Computed values

Calculations on C₆H₁₆Cl₆N₄O₄Re (space group #2) with r2SCAN+rVV10 yield an energy above the hull (EAH) of 139 meV atom⁻¹, a cohesive energy per atom of 4.14 eV per atom, a crystallographic density Dx of 2.38 g cm⁻³ and a ΔHf (incl. SOC) of -0.626 eV per atom.